## LaCrC₂ [Amm2]
PET-OMat-S (machine-learned potential) results
GH: 43.03 GPa
Young's modulus E in the Hill approximation: 113.6 GPa
ν_VRH: 0.320
polycrystalline longitudinal sound velocity: 5.145 km s⁻¹
shear sound speed (polycrystalline): 2.647 km s⁻¹
Debye temperature derived from elastic moduli: 361.7 K